Simulation summary

zinc-blende GaAs, antimony substitutional on gallium (Sb_Ga), in its lowest form at each charge / HSE / defect relaxation volume in charge state +1 at EF = E_VBM: 18.0 Å^3 / relaxation volume of the defect with charge +1, electron chemical potential at the CBM: 36.8 Å^3 / ∂E^f/∂ε_biax, (001) plane, tensile ε > 0, q = +1, EF = VBM: -93 meV/% / strain sensitivity of the charged-state formation energy at the VBM, q = +1, uniaxial tensile stress along [110], signed per unit tensile strain: -46 meV/%
rutile GeO2 (P42/mnm), Hg on Ge's site, in its lowest form at each charge / DD-r²SCAN (remark: not checked against measurements) / defect relaxation volume in charge state -1 at EF = E_VBM: 15.8 Å^3 / relaxation volume of the defect with charge -1, electron chemical potential at the CBM: 7.5 Å^3
zinc-blende AlAs (F-43m, no. 216), lanthanum substitutional on aluminum complexed with a vacant aluminum site (La_Al–Va_Al), in the lowest form on its migration path / GGA-PBEsol (remark: not checked against measurements) / defect relaxation volume in charge state -3 at EF = E_VBM: 1.8 Å^3 / relaxation volume of the defect with charge -3, electron chemical potential at the CBM: 13.0 Å^3
β-Si3N4 (P63/m, no. 176), magnesium substitutional on silicon complexed with a titanium substitutional on silicon (Mg_Si–Ti_Si), in its lowest form at each charge / DD-r²SCAN (remark: not checked against measurements) / defect relaxation volume in charge state -2 at EF = E_VBM: 16.7 Å^3 / relaxation volume of the defect with charge -2, electron chemical potential at the CBM: 12.2 Å^3 / ∂E^f/∂ε_biax, (001) plane, tensile ε > 0, q = -2, EF = VBM: -324 meV/% / rate of change of the formation energy with uniaxial-stress tensile strain along [100], q = -2, Fermi energy at the valence band edge, lowest value over orientations: -115 meV/% / formation energy change per unit tensile strain under [100] uniaxial stress, highest value over orientations, q = -2, EF at the valence band maximum: -65 meV/%
TaSi2 (P6222, no. 180), one C atom captured by the Si monovacancy, C next to 5 Si and 5 Ta / r²SCAN (remark: rough, from a coarse k-mesh) / relaxation volume ΔV_rel: -6.6 Å^3
WN (Pm-3m), S migration by the interstitial mechanism, at rest S takes a site of N and pushes that atom out, at the highest saddle for diffusion in three dimensions, S next to 5 N and 4 W, host N displaced off the lattice sites / r²SCAN (remark: rough, from a coarse k-mesh) / relaxation volume ΔV_rel: 12.8 Å^3
wurtzite BeO, sodium substitutional on beryllium complexed with a vacant beryllium site (Na_Be–Va_Be), in the lowest form on its migration path / GGA-PBEsol (remark: the pair may not be bound; not checked against measurements) / defect relaxation volume in charge state -3 at EF = E_VBM: 19.1 Å^3 / relaxation volume of the defect with charge -3, electron chemical potential at the CBM: -4.0 Å^3
IrAl (Pm-3m), Br trapped at a vacancy of Al, Br next to 8 Ir and 6 Al / r²SCAN (remark: the real crystal is probably full of vacancies, unlike this ideal one; rough, from a coarse k-mesh) / relaxation volume ΔV_rel: 10.6 Å^3
rhombohedral perovskite AlLaO3, titanium substitutional on aluminum (Ti_Al), in its lowest form at each charge / r²SCAN (remark: rough, as the host's stress is far from linear; not checked against measurements) / defect relaxation volume in charge state +1 at EF = E_VBM: 5.7 Å^3 / relaxation volume of the defect with charge +1, electron chemical potential at the CBM: 4.7 Å^3 / ∂E^f/∂ε_biax, (001) plane, tensile ε > 0, q = +1, EF = VBM: -118 meV/% / strain sensitivity of the charged-state formation energy at the VBM, q = +1, uniaxial tensile stress along [100], signed per unit tensile strain: -26 meV/%
4H-SiC (P63mc), Sc on Si's site next to interstitial C, in its lowest form at each charge / HSE (remark: not checked against measurements) / defect relaxation volume in charge state +1 at EF = E_VBM: 19.2 Å^3 / relaxation volume of the defect with charge +1, electron chemical potential at the CBM: 19.6 Å^3 / ∂E^f/∂ε_biax, (001) plane, tensile ε > 0, q = +1, EF = VBM: -774 meV/% / rate of change of the formation energy with uniaxial-stress tensile strain along [100], q = +1, Fermi energy at the valence band edge, lowest value over orientations: -344 meV/% / formation energy change per unit tensile strain under [100] uniaxial stress, highest value over orientations, q = +1, EF at the valence band maximum: -231 meV/%
monoclinic ZrO2, calcium substitutional on zirconium complexed with a nitrogen substitutional on oxygen (Ca_Zr–N_O), in its lowest form at each charge / DD-r²SCAN (remark: not checked against measurements) / defect relaxation volume in charge state +1 at EF = E_VBM: 11.3 Å^3 / relaxation volume of the defect with charge +1, electron chemical potential at the CBM: 11.6 Å^3
zinc-blende CdTe, fluorine substitutional on tellurium complexed with a vacant cadmium site (F_Te–Va_Cd), in its lowest form at each charge / HSE (remark: not checked against measurements) / defect relaxation volume in charge state +1 at EF = E_VBM: -1.6 Å^3 / relaxation volume of the defect with charge +1, electron chemical potential at the CBM: 12.2 Å^3 / biaxial strain coefficient of the defect formation energy ((001) plane, tensile positive), lowest value over all orientations, charge state +1, Fermi energy at the valence-band edge: -35 meV/% / largest (most positive) strain derivative of the formation energy among defect orientations, (001) biaxial tension, charge state +1, Fermi level at the valence band maximum: 78 meV/% / rate of change of the formation energy with uniaxial-stress tensile strain along [110], q = +1, Fermi energy at the valence band edge, lowest value over orientations: -22 meV/% / formation energy change per unit tensile strain under [110] uniaxial stress, highest value over orientations, q = +1, EF at the valence band maximum: 76 meV/%
wurtzite ZnO (P63mc, no. 186), gallium substitutional on zinc complexed with a lithium substitutional on zinc (Ga_Zn–Li_Zn), in its lowest form at each charge / r²SCAN (remark: not checked against measurements) / relaxation volume ΔV_rel of the 0 charge state: -3.7 Å^3 / strain derivative of the formation energy in charge state 0 under tensile biaxial strain in the (001) plane: 34 meV/% / dE_f/dε for uniaxial stress ∥ [100] (ε > 0 in tension, q = 0, min. over orientations): 8 meV/% / maximum ∂E_form/∂ε over orientations, uniaxial tension along [100] with lateral relaxation, charge state 0: 9 meV/%
low quartz (SiO2), zirconium substitutional on silicon complexed with a copper interstitial defect (Zr_Si–Cu_i), in its lowest form at each charge / HSE (remark: not checked against measurements) / defect relaxation volume in charge state +1 at EF = E_VBM: 28.2 Å^3 / relaxation volume of the defect with charge +1, electron chemical potential at the CBM: 45.1 Å^3 / ∂E^f/∂ε_biax, (001) plane, tensile ε > 0, q = +1, EF = VBM: -116 meV/% / rate of change of the formation energy with uniaxial-stress tensile strain along [100], q = +1, Fermi energy at the valence band edge, lowest value over orientations: -86 meV/% / formation energy change per unit tensile strain under [100] uniaxial stress, highest value over orientations, q = +1, EF at the valence band maximum: 4 meV/%
m-HfO2, yttrium substitutional on hafnium complexed with a hydrogen interstitial defect (Y_Hf–H_i), in its lowest form at each charge / r²SCAN (remark: the pair may not be bound; not checked against measurements) / defect relaxation volume in charge state -2 at EF = E_VBM: 11.7 Å^3 / relaxation volume of the defect with charge -2, electron chemical potential at the CBM: 9.9 Å^3 / ∂E^f/∂ε_biax, (001) plane, tensile ε > 0, q = -2, EF = VBM: -194 meV/% / strain sensitivity of the charged-state formation energy at the VBM, q = -2, uniaxial tensile stress along [100], signed per unit tensile strain: -138 meV/%
sapphire (Al2O3), nitrogen substitutional on oxygen complexed with a zinc substitutional on aluminum (N_O–Zn_Al), in its lowest form at each charge / HSE (remark: not checked against measurements) / relaxation volume ΔV_rel of the 0 charge state: 7.8 Å^3